Q: What does r2SCAN on HSE06 geometries give for W on Si's site in diamond cubic Si (Fd-3m) (charge 0, spin 1, about Td symmetry, nucleus: W with 4 Si at 2.44 to 2.45 Å, part of the defect and with the most spin) (remark: transition-metal guests' couplings missed their lab check; the orbital term is left out, and may be large; the isotropic part lacks core polarization; in a test radical the isotropic part was over 25% off the all-electron value)?
A: The dipolar hyperfine constant T(¹⁸³W) (A∥ = A_iso + 2T) is 0.00 MHz.

Task: estimate the DD-PBE0 on HSE06 geometries result for a W interstitial defect in monoclinic hafnium dioxide (charge +3, spin 1/2, about C1 symmetry, nucleus: W with 7 O at 2.03 to 2.28 Å and 1 Hf at 2.52 Å, part of the defect and with the most spin) (remark: transition-metal guests' couplings missed their lab check; the orbital term is left out, and may be large; the isotropic part lacks core polarization).
Answer: dipolar hyperfine constant T(¹⁸³W) (A∥ = A_iso + 2T) 28.2 MHz